- bare (0001) face of ruthenium, reaction MoCl5 → MoCl4* + Cl* at a full inhibitor layer of aniline (bound by aniline → C6H6N* + ½ H2; 1.9 per nm²), less one molecule per cell,, surface cell area 1.57 nm², p = 10 Pa: transition-state theory on r2SCAN+rVV10 (remark: not checked against measurements; an unconfirmed saddle; other bonds change too; the product can fall back, so it assumes a further step that takes 1 s; with estimated vibrations) log10 of the net rate per site in s⁻¹, ignoring competing reactions (250 °C) 4.0, log10 of the net rate per site in s⁻¹, ignoring competing reactions (400 °C) 3.4, log10 of the net rate per site in s⁻¹, ignoring competing reactions (550 °C) 3.0
- Cl atom loss from gaseous NClBr2 to form NBr2: B2GP-PLYP-D3(BJ)//ωB97X-D3(BJ) (remark: not checked against measurements) bond dissociation energy at 0 K 1.55 eV
- amorphous InGaZnO_x (In/Ga/Zn molar ratio 2/1/2), Ga atom (neighbours O at 1.85, 1.86 and 1.87 Å; H at 1.67 Å; nearest metal Zn at 3.08 Å; 1.67 Å from the defect) at an O vacancy holding one H (charge -1; as H on metal; the missing O was bonded to 2 Ga and 1 Zn; nearest metals Zn at 1.7 Å, Ga at 1.8 Å, Ga at 2.6 Å, Zn at 2.9 Å and In at 3.2 Å): r2SCAN ΔSCF (remark: not checked against measurements; a learned potential made the glass; it may ionize in a larger cell; metals trap two of the electrons, and in HSE06 such forms are almost never as stable as charge +1; includes a lasting rearrangement of the glass; without the cell's charged background, about 0.2 eV higher per unit of positive charge) core-level Ga 2p binding-energy shift (relative to its element's mean in the defect-free film) 0.20 eV
- amorphous In-Zn oxide (In:Zn = 1:3), O atom (bonded to 4 Zn; 3.34 Å from the defect) (the higher in coupling of 2 such) at an O vacancy (charge 0; the missing O was bonded to 1 In and 3 Zn; nearest metals Zn at 1.7 Å, Zn at 1.8 Å, In at 2.0 Å, Zn at 2.4 Å and In at 3.3 Å): LAK on r2SCAN geometries (remark: such values missed their lab check; a learned potential made the glass) quadrupole coupling C_Q of ¹⁷O 2.09 MHz
- N on O's site in amorphous In-Ga-Zn oxide (In:Ga:Zn = 3:1:2), at an O site originally bonded to Ga at 1.88 Å, Zn at 1.98 Å, In at 2.11 Å, In at 2.27 Å: DD-PBE0 (remark: a learned potential made the glass; not checked against measurements, and a related check on crystals missed; a single hole may be bound too weakly; one site in one model; may include the glass's own relaxation; a lower form of another sort isn't counted) effective correlation energy U -1.01 eV
- melt-quenched amorphous InGaZnO4 (quench rate 3 K/ps), O atom (bonded to 1 In and 2 Ga; to 1 In, 2 Ga and 1 Zn without the defect; 2.42 Å from the defect) at an O vacancy (charge 0; the missing O was bonded to 1 In and 2 Ga; nearest metals Ga at 1.7 Å, In at 1.9 Å, Ga at 2.4 Å, In at 3.3 Å and Ga at 3.4 Å): r2SCAN meta-GGA (remark: not checked against measurements; a learned potential made the glass; with the core hole its sign may differ) initial-state O 1s binding-energy shift (relative to its element's mean in the defect-free film) 0.30 eV, initial-state O 1s binding-energy shift (relative to the same atom without the defect) 0.15 eV
- Al5W (space group P6322), 0.2 at.% excess W: PBEsol + transition-state theory with r2SCAN vibrations (remark: the same calculation in r2SCAN missed its lab check on diffusion in compounds; a lower path may exist) Arrhenius activation energy at 300 °C of the net-transport (not tracer) diffusivity of Al (in the basal plane) 1.74 eV, log10 of the net-transport (not tracer) diffusivity of Al in cm²/s at 100 °C (in the basal plane) -25.5, log10 of the net-transport (not tracer) diffusivity of Al in cm²/s at 300 °C (in the basal plane) -17.3, log10 of the net-transport (not tracer) diffusivity of Al in cm²/s at 400 °C (in the basal plane) -15.0
- HfO2 with the monoclinic P21/c structure and dual cation substitution by Sc (3.12%) and Ta (3.12%), fully relaxed, single Hf30ScTaO64 SQS: HSE06 hybrid DFT mean static permittivity (at fixed strain) 17.2, lowest principal static permittivity (at fixed strain) 14.5, middle principal static permittivity (at fixed strain) 17.7, highest principal static permittivity (at fixed strain) 19.5